Simulation summary

* the reaction (CH3)2NNH2* → CH3N(CH2)NH2* + H* on Ru(0001) precovered with 4.9 C2H5 per nm², 1.02 nm² cell: optB88-vdW//rev-vdW-DF2 (remark: the same calculation in rev-vdW-DF2 missed its lab check on clean surfaces' barriers; the layer has a lower arrangement that the search missed; the search may have missed a lower arrangement of the layer) transition-state energy relative to the adsorbed reactant 0.86 eV, ΔEa,app (covered − clean), with gas-phase reference states 1.00 eV